DFT results

[r2SCAN+rVV10] wurtzite AlN with 6.25% Zn and 2.08% Mo on the cation sublattice, no applied stress, one quasirandom Al44Zn3MoN48 supercell, single-domain homogeneous reversal by way of the h-BN-type structure: mean anion–cation relative displacement = 1.176 Å, mean effective charge of an anion over its switching displacement = -2.98 e